DFT results

[LAK on r2SCAN geometries] β-Ga₂O₃:Ta (C2/m, [Ta] = 6.3×10²⁰ cm⁻³, on 1.67% of Ga sites), ordered neutral dopants, site CN = 6 (O neighbors), undoped-host lattice (r2SCAN), w/o SOC (remark: not checked against measurements): mean energy of the minority-spin Ta d level in the conduction band (above the valence band edge) = 5.40 eV, bottom of the minority-spin Ta d level in the conduction band (above the valence band edge) = 5.17 eV, top of the minority-spin Ta d level in the conduction band (above the valence band edge) = 5.73 eV, fractional occupation of the conduction-band Ta d level in the minority spin channel = 0.0 %, share on Ta of the minority-spin Ta d level in the conduction band = 61 %
[DFT-r2SCAN] beta-Ga₂O₃ (C2/m) containing 3.2×10²¹ tantalum atoms per cubic centimeter in place of 8.33% of its gallium atoms, ordered neutral dopants, site CN = 6 (O neighbors), undoped-host lattice (r2SCAN), w/o SOC (remark: not checked against measurements; dopant states pin the Fermi level, so the carrier count is an estimate): mean energy of the minority-spin Ta d level in the conduction band (above the valence band edge) = 5.66 eV, bottom of the minority-spin Ta d level in the conduction band (above the valence band edge) = 5.28 eV, top of the minority-spin Ta d level in the conduction band (above the valence band edge) = 6.17 eV, fractional occupation of the conduction-band Ta d level in the minority spin channel = 0.0 %, share on Ta of the minority-spin Ta d level in the conduction band = 68 %